rev-vdW-DF2 predicts that the reaction Ru(dmpd)2* → Ru(dmpd)* + dmpd* on Ru(10-15) precovered with 5.9 CO per nm² (1.69 nm² cell, dmpd: 2,4-dimethylpentadienyl) (remark: a lower path may have been missed; DFT didn't follow the whole path) has a Ru–C distance in the transition state, breaking bond of 2.69 Å, an imaginary frequency of the transition state (magnitude, rigid slab) of 33 1/cm, a transition-state net Bader charge of the adsorbate of -0.05 e and an E$_{ZPE}$(TS) − E$_{ZPE}$(IS) of 0.03 eV.